formula, space group, case, method, remark, result
Y3NpH8, Pm-3m, -, r2SCAN+SOC, not the ground state, magnetic moment 0.32 μB/atom
stannite-type Cu₂ZnSnSe₄, -, "Hf_Sn, 1 in 5", PBEsol, -, substitution energy -1.62 eV
In₂Al₃P₄Sb, Cm, "Al_P⁰ (next to 1 Al and 3 In), 30-atom cell", HSE06, "doubtful: the moment doesn't fit the electron count, so bands are partly filled on this k-mesh", computed width of the largest electronic gap close to EF 0.694 eV; computed highest occupied to lowest unoccupied eigenvalue gap 0.000 eV; cell spin magnetic moment 1 Bohr magnetons; max. atomic spin moment ms 0.168 Bohr magnetons
Mn2InTaO6, R3, "S substituting for O (site 1 of 2), 1 in 24", PBEsol, -, substitution energy 3.10 eV
V5S4, I4/m, "Ru substituting for V (7-fold site), 20% Ru", optB86b-vdW, -, electronic density of states near the Fermi level (within about 0.4 eV) 0.674 states/eV per atom
Ta₂Nb₅, I4/mmm, -, MACE-MPA-0 (machine-learned potential), -, elastic stiffness coefficient c11 234.4 GPa; elastic stiffness coefficient c12 137.7 GPa; elastic stiffness coefficient c13 138.6 GPa; elastic stiffness coefficient c33 239.7 GPa; elastic stiffness coefficient c44 -6.53 GPa
Ir₄Al, I4/m, "(110) face, 8.5 Å film", optPBE-vdW, -, electron work function 5.39 eV
In5Sn, R32, "(10-10) surface, 6.6 Å film", HSEsol, doubtful: it includes the strain energy of another functional's geometry, surface energy 0.43 J/m2